First-principles data

When SrCa2P2 (P-3m1) is calculated with PBEsol (remark: without LO-TO splitting), the highest phonon wavenumber at q = 0 (without LO–TO splitting) is 263 cm-1.
When GaAl2N3 (Immm) is calculated with r²SCAN (remark: without LO-TO splitting), the highest phonon wavenumber at q = 0 (without LO–TO splitting) is 674 cm-1.